Calculated properties

## CaZr(AsO$_4$)$_2$ (space group I$\bar{4}$m2, #119)
r2SCAN meta-GGA results
largest shear thickness coupling k2: 3.1 %
largest clamped film e31f: 0.59 C/m²
largest harvesting figure: 3.4 GPa

## LaInO$_3$ (space group P6$_3$cm, #185)
r2SCAN meta-GGA results
largest shear thickness coupling k2: 0.3 %
largest clamped film e31f: 0.23 C/m²
largest harvesting figure: 0.4 GPa

## MoOF$_3$ (space group Cm, #8)
r2SCAN+U+rVV10 and HSE06 results
largest shear thickness coupling k2: 29.5 %
largest clamped film e31f: 1.47 C/m²
largest harvesting figure: 22.3 GPa

## melilite-type K$_2$CoV$_2$O$_7$
r2SCAN+U and HSE06 results
largest shear thickness coupling k2: 0.4 %
largest clamped film e31f: 0.08 C/m²
largest harvesting figure: 0.15 GPa

## K$_2$PbO$_3$ (space group Cmc2$_1$, #36)
r2SCAN meta-GGA results
largest shear thickness coupling k2: 12.7 %
largest clamped film e31f: 0.63 C/m²
largest harvesting figure: 4.2 GPa

## ZnMnWO6 (space group P42nm)
r2SCAN+U and HSE06 results
largest shear thickness coupling k2: 1.6 %
largest clamped film e31f: 0.66 C/m²
largest harvesting figure: 1.8 GPa

## Bi(HSeO3)(SeO3) (space group Cc)
r2SCAN+rVV10 and r2SCAN results
largest shear thickness coupling k2: 1.5 %
largest clamped film e31f: 0.60 C/m²
largest harvesting figure: 3.5 GPa

## corkite (PbFe$_3$(PO$_4$)(SO$_4$)(OH)$_6$)
r2SCAN+U and HSE06 results
largest shear thickness coupling k2: 1.2 %
largest clamped film e31f: 0.41 C/m²
largest harvesting figure: 0.82 GPa

## NiMnV4O12 (space group C2)
r2SCAN+U and HSE06 results
largest shear thickness coupling k2: 0.3 %
largest clamped film e31f: 0.11 C/m²
largest harvesting figure: 0.16 GPa

## Sr$_2$GeSe$_4$ (space group P2$_1$, #4)
r2SCAN+rVV10 and r2SCAN results
largest shear thickness coupling k2: 4.8 %
largest clamped film e31f: 0.33 C/m²
largest harvesting figure: 0.87 GPa

## CaMgSc$_4$S$_8$ (space group R3m, #160)
r2SCAN meta-GGA results
largest shear thickness coupling k2: 4.7 %
largest clamped film e31f: 0.45 C/m²
largest harvesting figure: 2.0 GPa

## half-Heusler NbCoGe
r2SCAN meta-GGA results
largest shear thickness coupling k2: 1.0 %
largest clamped film e31f: 0.61 C/m²
largest harvesting figure: 1.3 GPa

## ZnS (space group P3m1, #156)
r2SCAN meta-GGA results
largest shear thickness coupling k2: 0.5 %
largest clamped film e31f: 0.14 C/m²
largest harvesting figure: 0.25 GPa

## Ca$_4$GeS$_5$ (space group I4, #79)
r2SCAN meta-GGA results
largest shear thickness coupling k2: 8.5 %
largest clamped film e31f: 1.43 C/m²
largest harvesting figure: 4.9 GPa

## ZnCl2 (space group I-42d)
r2SCAN+rVV10 and r2SCAN results
largest shear thickness coupling k2: 4.7 %
largest clamped film e31f: 0.22 C/m²
largest harvesting figure: 0.87 GPa

## CdGaSbTe (space group R3m)
r2SCAN+rVV10 and r2SCAN results
largest shear thickness coupling k2: 0.3 %
largest clamped film e31f: 0.12 C/m²
largest harvesting figure: 0.1 GPa

## Mg$_2$CdZnO$_4$ (space group I$\bar{4}$2m, #121)
r2SCAN meta-GGA results
largest shear thickness coupling k2: 14.0 %
largest clamped film e31f: 0.86 C/m²
largest harvesting figure: 11.5 GPa

## MgIn$_2$HfO$_6$ (space group R3, #146)
r2SCAN meta-GGA results
largest shear thickness coupling k2: 1.6 %
largest clamped film e31f: 0.44 C/m²
largest harvesting figure: 1.7 GPa

## lapieite (CuNiSbS$_3$)
r2SCAN meta-GGA results
largest shear thickness coupling k2: 0.2 %
largest clamped film e31f: 0.17 C/m²
largest harvesting figure: 0.14 GPa

## InAs3O9 (space group Cc)
r2SCAN meta-GGA results
largest shear thickness coupling k2: 4.4 %
largest clamped film e31f: 0.31 C/m²
largest harvesting figure: 1.6 GPa

## Ba$_2$SnSb$_2$ (space group Cmc2$_1$, #36)
r2SCAN+rVV10 and r2SCAN results
largest shear thickness coupling k2: 3.3 %
largest clamped film e31f: 0.40 C/m²
largest harvesting figure: 0.95 GPa

## Na$_6$MnS$_4$ (space group P6$_3$mc, #186)
r2SCAN and HSE06 results
largest shear thickness coupling k2: 4.0 %
largest clamped film e31f: 0.28 C/m²
largest harvesting figure: 1.1 GPa

## Cd$_2$ZnTe$_3$ (space group Cc, #9)
r2SCAN+rVV10 and r2SCAN results
largest shear thickness coupling k2: 0.2 %
largest clamped film e31f: 0.07 C/m²
largest harvesting figure: 0 GPa

## SrLa$_2$Te$_4$ (space group I$\bar{4}$2d, #122)
r2SCAN+rVV10 and r2SCAN results
largest shear thickness coupling k2: 1.5 %
largest clamped film e31f: 0.31 C/m²
largest harvesting figure: 0.56 GPa

## BaAg$_2$HfS$_4$ (space group I222, #23)
r2SCAN+rVV10 and r2SCAN results
largest shear thickness coupling k2: 2.8 %
largest clamped film e31f: 0.32 C/m²
largest harvesting figure: 0.86 GPa

## Be$_3$Mn$_4$Ge$_3$O$_{12}$S (space group P$\bar{4}$3n, #218)
r2SCAN+U and HSE06 results
largest shear thickness coupling k2: 0.4 %
largest clamped film e31f: 0.12 C/m²
largest harvesting figure: 0.25 GPa

## Zn$_2$Sc$_2$O$_5$ (space group R3m, #160)
r2SCAN meta-GGA results
largest shear thickness coupling k2: 0.1 %
largest clamped film e31f: 0.15 C/m²
largest harvesting figure: 0.16 GPa

## InRh5S8 (space group F-43m)
PBEsol+U results
largest shear thickness coupling k2: 0.3 %
largest clamped film e31f: 0.16 C/m²
largest harvesting figure: 0.16 GPa

## Mg$_2$Cd$_3$TeS$_4$ (space group I$\bar{4}$m2, #119)
r2SCAN+rVV10 and r2SCAN results
largest shear thickness coupling k2: 4.2 %
largest clamped film e31f: 0.34 C/m²
largest harvesting figure: 1.6 GPa

## Ag$_3$Sn$_2$Ge$_3$P$_6$ (space group I$\bar{4}$3m, #217)
r2SCAN meta-GGA results
largest shear thickness coupling k2: 0.0 %
largest clamped film e31f: 0.00 C/m²
largest harvesting figure: 0 GPa

## Zn$_2$GeSe$_4$ (space group I$\bar{4}$, #82)
r2SCAN meta-GGA results
largest shear thickness coupling k2: 0.3 %
largest clamped film e31f: 0.09 C/m²
largest harvesting figure: 0.1 GPa

## Na$_5$Ho$_4$Si$_4$O$_{16}$F (space group I$\bar{4}$, #82)
r2SCAN meta-GGA results
largest shear thickness coupling k2: 0.6 %
largest clamped film e31f: 0.35 C/m²
largest harvesting figure: 1.0 GPa